Formula & Symmetry & Theory & Electron effective mass [m_e] \\
\hline
Rb3TlV2Cl9 & C2/m & r2SCAN+U+rVV10 & 42.00 \\
orthorhombic K$_{2}$GaB$_{5}$O$_{10}$·4H$_{2}$O & No. 20 & r2SCAN meta-GGA & 0.59 \\
orthorhombic Tl$_{2}$PO$_{3}$ & No. 61 & r2SCAN meta-GGA & 0.95 \\
monoclinic Rb₂Sc₂UTe₆ & C2/m & r2SCAN+rVV10 & 6.90 \\
KAsBrF3 & P-1 & r2SCAN meta-GGA & 2.60 \\
cubic SrCaGe$_{4}$ & No. 216 & r2SCAN meta-GGA & 0.12 \\
Cu2CdSiSe4 & I-42m & r2SCAN meta-GGA & 0.12 \\
orthorhombic Nb$_{2}$Ni$_{3}$Se$_{8}$ & No. 55 & r2SCAN meta-GGA & 0.59 \\